α-cristobalite SiO2(101) with 4.9 single silanols per nm², band of the skeletal bend at CH bonded to two C and Hf (mixed with the bend of CH bonded to two C and Hf; skeletal bend at Hf bonded to 10 C, Cl and O; the higher in wavenumber of 2 such; 4 modes per cell) at the reacting site after the step O-H* + HfCp2Cl2 → O-Hf(C5H5)2Cl* + HCl, 1.6 nm² cell by r2SCAN+rVV10 (remark: the product may have lower forms) → contribution of the assigned motion to the band 50 %
fluorinated monoclinic HfO2(-111), with 18.3 F per nm², band of the Hf-F stretch of F bonded to three Hf (mixed with the skeletal bend at Hf bonded to four F and three O; skeletal bend at Hf bonded to five F and three O; 3 modes per cell), 1.3 nm² cell by r2SCAN+rVV10 (remark: less sure, as it couples to atoms that were held) → contribution of the assigned motion to the band 24 %
bare Ru(0001), band of the bend of CH bonded to two C and Ru (mixed with the C-C stretch of CH3 bonded to C; the 2nd highest in wavenumber of 4 such; 2 modes per cell) at the reacting site after the step Cu(acac)2 → Cu(acac)* + acac*, 1.0 nm² cell by r2SCAN+rVV10 (remark: the product may have lower forms) → contribution of the assigned motion to the band 35 %
β-Si3N4(0001) with NH2 and NH coverages of 6.0 and 6.0 nm⁻², band of the rock of CH2 bonded to C and N (mixed with the rock of CH3 bonded to C; one mode per cell) at the reacting site after the step N-H* + Hf(NEtMe)4 → N-Hf(NEtMe)3* + HNEtMe, 1.5 nm² cell by r2SCAN+rVV10 (remark: the product may have lower forms) → contribution of the assigned motion to the band 45 %
InGaZnO4 (amorphous, surface OH: 6.9 nm⁻²), band of the bend of OH bonded to Ga and In (mixed with the Si-O stretch of O bonded to Ga and Si; one mode per cell) at the reacting site after the step O-H* + O-SiH3* → (O)2SiH2* + H2 (earlier: SiH3(NiPr2) binds at O-H and loses NiPr2 as HNiPr2), 1.2 nm² cell by r2SCAN+rVV10 (remark: one small patch, and a learned potential made the glass; the product may have lower forms) → contribution of the assigned motion to the band 48 %
Si(100)-(2×1):H with one H bonded to each Si of every dimer, band of the skeletal bend at N bonded to two C and Hf (mixed with the skeletal bend at Hf bonded to three N and Si; the 3rd highest in wavenumber of 3 such; 2 modes per cell) at the reacting site after the step Si-H* + Hf(NEt2)4 → Si-Hf(NEt2)3* + HNEt2, 1.2 nm² cell by r2SCAN+rVV10 (remark: the product may have lower forms) → contribution of the assigned motion to the band 40 %
bare β-Ga2O3(010), band of the skeletal bend at Mo bonded to Cl and four O (mixed with the skeletal bend at Ga bonded to Cl and three O; one mode per cell) at the reacting site after the step MoO2Cl2 → MoO2Cl* + Cl*, 1.4 nm² cell by r2SCAN+rVV10 (remark: other bonds also changed, which the equation doesn't show; the product may have lower forms; less sure, as it couples to atoms that were held) → contribution of the assigned motion to the band 21 %
bare Ir(111), band of the scissor of CH2 bonded to C and Ir (mixed with the C-C stretch of CH2 bonded to C and Ir; one mode per cell) at the reacting site after the step Pt(MeCp)Me3 → C9H15Pt* + H* (Pt(MeCp)Me3 dissociates at a C-H bond of the ring's methyl), 1.0 nm² cell by r2SCAN+rVV10 (remark: the product may have lower forms) → contribution of the assigned motion to the band 59 %